LAK on r²SCAN+rVV10 geometries run on 2H-WSe2 (space group P63/mmc) with F replacing 1% of the Se atoms (3.2×10²⁰ cm⁻³), bulk layered material, dopants in the neutral charge state, periodically repeated, pristine-host r2SCAN+rVV10 cell, Cs (m) point symmetry at the dopant site, without SOC (remark: not checked against measurements; another form is close in energy, and other methods may prefer it; other states lie between the host-like edges) finished: computed shift in bandgap energy from the undoped to the doped crystal (host-like band edges) = 0.003 eV
r²SCAN on HSE06 geometries run on rutile tin(IV) oxide, pair made of gallium incorporated on the tin sublattice and niobium incorporated on the tin sublattice (Ga_Sn–Nb_Sn), charge +1, spin 1/2, about Cs symmetry, nucleus: Ga with 5 O at 1.91 to 2.17 Å, part of the defect, 2.17 Å from the atom with the most spin (remark: the isotropic part lacks core polarization; in a test radical the isotropic part was over 25% off the all-electron value) finished: ⁶⁹Ga isotropic hyperfine coupling = -39.6 MHz, anisotropic part (A∥ − a_iso)/2 of the ⁶⁹Ga hyperfine interaction = 0.89 MHz
HISS run on extra hydrogen atom in an interstitial position near the boundary between HfO2 (amorphous) and MoS2 (monolayer), depth 0.4 Å in 1L-MoS2 (from interface 2), 1 O neighbours at q = +1, 1 Hf neighbours at q = -1 (remark: one site in one model; shallow levels aren't counted) finished: lowest-energy charge state throughout the monolayer MoS2 gap = 1 e
rev-vdW-DF2 run on bare Au(111) surface, ordered monolayer of the alcohol C8H18O (R-OH → RO* + ½ H2, R = octyl), molecular coverage 4.58 nm⁻², 1 per periodic cell (remark: not checked against measurements; without the herringbone reconstruction) finished: energy of reaction per attached molecule starting from the unfunctionalised substrate and the gas (negative if downhill) = 0.23 eV, area-normalised energy of reaction between the uncoated substrate and the vapour (negative when exothermic) = 1.0 eV/nm², surface work function prior to functionalisation = 5.44 eV